DFT results

formula  case  method  remark  result
hydroxylated m-HfO$_2$($\bar{1}$11) with 2.3 terminal OH, 2.3 bridging OH and 2.3 H$_2$O per nm²  N atom (in C6H18N3Sn; bonded to 2 C and Sn, and to Hf of the surface) of the adsorbed product of the step O-H* + Sn(NMe2)4 → O-Sn(NMe2)3* + HNMe2, coverage 0.76 per nm²  r²SCAN+rVV10  the product may have lower forms  distance from N to its nearest bonded C neighbour 1.47 Å; largest bonded N–C distance 1.48 Å; N-Sn bond distance 2.21 Å; nitrogen–hafnium bond distance to the surface 2.43 Å; height h above the top non-H atom of the adsorbate-free slab 0.5 Å
amorphous InGaZnO$_4$ surface with OH at an areal density of 6.9 nm⁻²  N atom (in C12H33N4Zr; bonded to 2 C and Zr; one of 2 alike) of reacted Zr(NEtMe)4 (turned into C12H33N4Zr (with H from the slab, on Ga and O)), coverage 0.43 per nm²  r²SCAN+rVV10  one small patch, and a learned potential made the glass; the surface is metastable, as it has a lower form; other products may be lower  distance from N to its nearest bonded C neighbour 1.45 Å; largest bonded N–C distance 1.46 Å; N-Zr bond distance 2.11 Å; height h above the top non-H atom of the adsorbate-free slab 2.3 Å
dehydrated amorphous SiO$_2$ with strained, exposed Si sites and 1.4 free OH/nm²  N atom (bonded to 2 C and Si; one of 2 alike) of intact adsorbed SiH(NMe2)3, coverage 0.69 per nm²  r²SCAN+rVV10  one small patch, and a learned potential made the glass; the surface is metastable, as it has a lower form; at best metastable, as a reacted form is lower  distance from N to its nearest bonded C neighbour 1.44 Å; largest bonded N–C distance 1.46 Å; N-Si bond distance 1.69 Å; height h above the top non-H atom of the adsorbate-free slab 0.1 Å